Computed values

r²SCAN gives an In atom (bonded to 5 O; 3.74 Å from the defect) at interstitial H (charge -1; as a hydroxyl; nearest metals Zn at 2.5 Å, In at 2.7 Å, In at 2.9 Å, In at 2.9 Å and In at 3.1 Å) in amorphous In-Zn oxide (In:Zn = 5:1) (remark: not checked against measurements; a learned potential made the glass; it may ionize in a larger cell; metals trap two of the electrons, and in HSE06 such forms are almost never as stable as charge +1; includes a lasting rearrangement of the glass; without the cell's charged background, about 0.2 eV higher per unit of positive charge; with the core hole its sign may differ) an initial-state contribution to the In 1s binding energy shift from the average over In atoms in the defect-free film of 0.20 eV and an initial-state In 1s core-level binding energy shift relative to the same atom in the defect-free structure of 0.23 eV.
r²SCAN gives an In atom (with a share of the trapped electrons; neighbours O at 2.12, 2.13, 2.22 and 2.25 Å; nearest metal In at 2.85 Å; 1.96 Å from the defect) at an O vacancy (charge 0; the missing O was bonded to 3 In and 1 Zn; nearest metals In at 2.0 Å, In at 2.1 Å, In at 2.5 Å, Zn at 2.8 Å and In at 3.0 Å) in amorphous In-Zn oxide (In:Zn = 2:1) (remark: not checked against measurements; a learned potential made the glass; it may ionize in a larger cell; with the core hole its sign may differ) an initial-state contribution to the In 1s binding energy shift from the average over In atoms in the defect-free film of 0.57 eV and an initial-state In 1s core-level binding energy shift relative to the same atom in the defect-free structure of 0.32 eV.
r²SCAN predicts that an In atom (bonded to 5 O; 3.08 Å from the defect) at an O vacancy holding two H (charge 0; as two H on metals; the missing O was bonded to 2 In and 1 Ga; nearest metals Ga at 1.9 Å, Ga at 2.7 Å, In at 2.9 Å, Ga at 3.2 Å and In at 3.3 Å) in amorphous indium-gallium oxide (1:2 In:Ga) (remark: not checked against measurements; a learned potential made the glass; with the core hole its sign may differ) has an initial-state contribution to the In 1s binding energy shift from the average over In atoms in the defect-free film of 0.01 eV and an initial-state In 1s core-level binding energy shift relative to the same atom in the defect-free structure of 0.19 eV.